First-principles data

compound, case, theory, remark, initial-state Ga 1s core-level shift (CLS) from the mean Ga binding energy in the defect-free film [eV], "Ga 1s BE shift (initial state only, same atom, defective minus pristine) [eV]"
amorphous indium gallium oxide with an atomic In:Ga ratio of 1:2, "Ga atom (neighbours O at 1.83, 1.84 and 1.86 Å; H at 1.63 Å; nearest metal Ga at 2.84 Å; 1.63 Å from the defect) at an O vacancy holding one H (charge +1; as H on metal; the missing O was bonded to 2 In and 2 Ga; nearest metals Ga at 1.9 Å, In at 2.1 Å, In at 2.3 Å, Ga at 2.5 Å and Ga at 3.7 Å)", r2SCAN, "not checked against measurements; a learned potential made the glass; the structure isn't a minimum in HSE06; without the cell's charged background, about 0.2 eV higher per unit of positive charge; with the core hole its sign may differ", 0.43, 0.17